DFT results

Compound, Theory, Remark, Adsorption energy from the free atom (negative if bound) [eV]
S_1 on monolayer WSe₂, HSE06+D3(BJ)//r2SCAN+rVV10, not checked against measurements, -1.739
a single Os adatom on Rh(111), GGA-PBEsol, the same calculation in r2SCAN+rVV10 missed its lab check on metal adatoms; functionals disagree on its spin, -6.233
"Ir/Al(111) (single adatom, 1.5% biaxial compression)", RPBE, the same calculation in r2SCAN+rVV10 missed its lab check on metal adatoms, -6.165
Pd adatom on Ir(111), GGA-PBEsol, the same calculation in r2SCAN+rVV10 missed its lab check on metal adatoms, -3.969
a single Os adatom on bare GaN(10-10), rev-vdW-DF2, "the same calculation in r2SCAN+rVV10 missed its lab check on metal adatoms; the adatom is metastable, as it's lower once it enters or rearranges the surface; functionals disagree on its spin", -4.003
a single Pt adatom on Cu(100) under 3% of biaxial compression, r2SCAN+rVV10, this method missed its lab check on metal adatoms, -5.348
isolated Nb adatom on O-terminated TiN(111) (a full O monolayer in place of the next N layer), rev-vdW-DF2, the same calculation in r2SCAN+rVV10 missed its lab check on metal adatoms; an idealized termination, -5.833